DFT results

## α-cristobalite SiO2(101) with 4.9 single silanols per nm², C atom (in a molecule with no bond to the surface; bonded to 3 H and N; one of 8 alike) of intact adsorbed Mo(NMe2)4, coverage 0.61 per nm²
r²SCAN ΔSCF on r²SCAN+rVV10 geometries results
remark: its lab check passed, but had no case like this
BE(C 1s) relative to E_vac of the surface prior to adsorption (single-line experimental calibration): 290.66 eV

## uncovered (110) face of molybdenum, C atom (bonded to 3 H and C; one of 3 alike) of intact adsorbed tBuNH2, 0.89 nm⁻² coverage
PBEsol ΔSCF on r²SCAN+rVV10 geometries results
remark: its lab check passed, but had no case like this
binding energy of the C 1s photoemission line (zero at the Fermi level, calibrated using one measured line): 284.84 eV

## OH-terminated α-Al2O3(1-102) with terminal and bridging OH densities of 4.1 and 4.1 nm⁻², respectively, C atom (bonded to 2 C and N) of intact adsorbed aniline, 0.82 nm⁻² coverage
HSE06 ΔSCF on r²SCAN+rVV10 geometries results
BE(C 1s) relative to E_vac of the surface prior to adsorption (single-line experimental calibration): 290.96 eV

## clean m-HfO2(-111), C atom (in C4H12HfN2; bonded to 3 H and N; one of 4 alike) of the adsorbed product of the step Hf(NMe2)3* → Hf(NMe2)2* + NMe2* (earlier: Hf(NMe2)4 dissociates at its bond to NMe2), 0.76 nm⁻² coverage
r²SCAN ΔSCF on r²SCAN+rVV10 geometries results
remark: its lab check passed, but had no case like this; the product may have lower forms
BE(C 1s) relative to E_vac of the surface prior to adsorption (single-line experimental calibration): 290.30 eV